| Crystal | Space group | Functional | Remark | Energy of mixing from GeSiO4 and GeSnO4 in the P21/c structure [meV/atom] |
|---|---|---|---|---|
| Ge2SnSiO8 | P-1 | WC | doubtful: it includes the strain energy of another functional's geometry | 36.09 |